Simulation summary

clean (111) facet of Pt, reaction MoO2Cl2 → MoO2Cl* + Cl* at a full inhibitor layer of aniline (bound by aniline → aniline*; 1.8 per nm²), 1.67 nm² supercell by r2SCAN+rVV10 (remark: an unconfirmed saddle) => q_Bader of the reacting Mo atom at the transition state 2.25 e, q_Bader of the reacting Cl atom at the transition state -0.51 e
Y/Al co-doped SrTiO3 perovskite (1 Y replacing Sr and 1 Al replacing Ti per 8 f.u.), single SQS, zero stress, space group P1 by HSE06 on r2SCAN+rVV10 geometries (remark: not checked against measurements) => calculated bandgap 3.66 eV